Simulation summary

According to HSE06, a neutral iron vacancy in PdFeYSi2 (space group I-4m2) (25-atom supercell, referenced to the pure elements) (remark: doubtful: it includes the strain energy of another functional's geometry) has a defect formation energy of 0.20 eV. According to r2SCAN, a neutral actinium vacancy in SnCoAc2O6 (space group C2/m) (30-atom supercell, referenced to the pure elements) (remark: not the ground state) has a defect formation energy of 8.94 eV. At the LDA level, neutral interstitial nitrogen in ZnHgC4N4Se4 (space group P1) (28-atom supercell, referenced to the pure elements) (remark: doubtful: it includes the strain energy of another functional's geometry) shows a defect formation energy of 2.39 eV. According to PBEsol, a neutral calcium vacancy in FeCaOSe (space group Pnma) (32-atom supercell, referenced to the pure elements) has a defect formation energy of 3.90 eV. According to MACE-MPA-0 (machine-learned potential), neutral boron at an interstitial site in Bi3Y8SbTe4 (space group R-3m) (32-atom supercell, referenced to the pure elements) has a defect formation energy of 2.27 eV. According to r²SCAN+SOC, a neutral Ir-on-Cu antisite in Ti2Ir2NiCuGa2 (space group P-4m2) (32-atom cell, from the pure elements) has a defect formation energy of -1.33 eV. According to HSE06, a neutral Ni vacancy (next to 2 Ni, 2 Pt and 8 Zn) in PtNi3Zn4 (space group Pmmm) (32-atom cell, from the pure elements) (remark: doubtful: it includes the strain energy of another functional's geometry) has a defect formation energy of 0.97 eV. At the r2SCAN level, a neutral potassium vacancy in NaKCsP (space group P-3m1) (32-atom supercell, referenced to the pure elements) shows a defect formation energy of 1.23 eV. According to SCAN, a neutral germanium vacancy (site 3 of 5) in Ge15Si (space group Fmm2) (supercell of 32 atoms, under germanium-rich conditions) (remark: doubtful: it includes the strain energy of another functional's geometry) has a defect formation energy of 2.85 eV. At the optB86b-vdW level, a neutral scandium vacancy in Sc2CaSiN4 (space group Cmcm) (48-atom supercell, referenced to the pure elements) (remark: doubtful: it includes the strain energy of another functional's geometry) shows a defect formation energy of 9.89 eV. According to PET-MAD-S 1.6 (machine-learned potential), a neutral hafnium vacancy in Ru6Hf2C (space group Fm-3m) (36-atom supercell, referenced to the pure elements) has a defect formation energy of 5.59 eV. At the r2SCAN level, a neutral oxygen vacancy (next to 2 Ru) in Ru2Ba3LiO9 (space group P-3m1) (30-atom supercell, referenced to the pure elements) shows a defect formation energy of 2.95 eV. At the HSE06 level, a neutral Na vacancy (site 2 of 2) in Na2ZnGeO4 (space group Pc) (32-atom cell, from the pure elements) (remark: doubtful: it includes the strain energy of another functional's geometry) shows a defect formation energy of 5.29 eV. At the PBEsol level, a neutral copper vacancy (site 3 of 5) in GaInCu14 (space group P4/mmm) (32-atom supercell, referenced to the pure elements) shows a defect formation energy of 0.57 eV. According to HSE06, a neutral zirconium vacancy (next to 5 Te and 8 Zr) in Zr2Te (space group C2/m) (supercell of 36 atoms, under zirconium-rich conditions) (remark: doubtful: it includes the strain energy of another functional's geometry) has a defect formation energy of 1.56 eV. According to PBEsol, a neutral Cd vacancy in CdGa2O4 (space group P-42m) (28-atom cell, from the pure elements) has a defect formation energy of 5.35 eV. At the r2SCAN level, a neutral Ca-on-Hf antisite in CaHfCu4Al2 (space group P-6m2) (32-atom cell, from the pure elements) shows a defect formation energy of 1.07 eV. According to OFR2, a neutral La vacancy (14-fold site) in La3Pd (space group Cmcm) (24-atom cell, Pd-rich) (remark: doubtful: it includes the strain energy of another functional's geometry) has a defect formation energy of 1.32 eV. According to MACE-MPA-0 (machine-learned potential), a neutral silicon vacancy in Co2Sc2Si (space group C2/m) (35-atom supercell, referenced to the pure elements) has a defect formation energy of 3.38 eV. According to HSE06, a neutral gold vacancy (site 4 of 5) in Au15Pt (space group P-6m2) (supercell of 32 atoms, under gold-rich conditions) (remark: doubtful: it includes the strain energy of another functional's geometry) has a defect formation energy of 0.49 eV. At the MS1 level, a neutral cesium vacancy in PbMgCs2 (space group Cmcm) (32-atom supercell, referenced to the pure elements) (remark: doubtful: it includes the strain energy of another functional's geometry) shows a defect formation energy of 1.00 eV. At the HSE06 level, neutral argon at an interstitial site in RuY6I10 (space group P-1) (34-atom supercell, referenced to the pure elements) (remark: doubtful: it includes the strain energy of another functional's geometry) shows a defect formation energy of 1.06 eV. At the r2SCAN level, neutral hydrogen at an interstitial site in AlTi2 (space group I4/mmm) (supercell of 27 atoms, under titanium-rich conditions) shows a defect formation energy of -0.58 eV. According to r²SCAN+rVV10, a neutral aluminum vacancy in Al4Ni2CoRu (space group P4/mmm) (32-atom supercell, referenced to the pure elements) (remark: doubtful: it includes the strain energy of another functional's geometry) has a defect formation energy of 3.48 eV.